The (110) face of Ge in Ia-3 (4.9 Å film with H-terminated surfaces) was studied in PBE (remark: doubtful: it includes the strain energy of another functional's geometry), where its surface energy relative to the bulk and H2 molecules equals 0.383 J/m².
Within LDA, the (11-20) face of SiGe in R-3m (3.9 Å film with H-terminated surfaces) (remark: doubtful: it includes the strain energy of another functional's geometry) is found to have a surface energy relative to the bulk and H2 molecules of 0.181 J/m².